Calculated properties

When Cu2FeHfS4 (P-4m2) is calculated with r²SCAN, the volume is 19.4 Å³ per atom.
We ran r²SCAN on Lu4AgCu3O12 (Pm, monoclinic) and found that its volume is 11.8 Å³ per atom.
When Na2WTcO6 (P21/c, monoclinic) is calculated with r²SCAN, the volume is 11.3 Å³ per atom.
We ran r²SCAN on LuHf4Ga4As (Pmmn) and found that its volume is 19.3 Å³ per atom.